Simulation summary

formula & system & functional & remark & initial-state Ga 1s core-level shift (CLS) from the mean Ga binding energy in the defect-free film [eV] & defect-induced initial-state shift in the Ga 1s binding energy of the same atom [eV] \\
\hline
amorphous In-Ga-O with In:Ga = 1:1 & Ga atom (bonded to 4 O; to 5 O without the defect; 2.18 Å from the defect) at an O vacancy (charge +2; the missing O was bonded to 3 In and 1 Ga; nearest metals In at 2.1 Å, Ga at 2.2 Å, In at 2.3 Å, In at 2.6 Å and Ga at 3.4 Å) & DFT-r2SCAN & not checked against measurements; a learned potential made the glass; without the cell's charged background, about 0.2 eV higher per unit of positive charge; with the core hole its sign may differ & 0.07 & 0.29 \\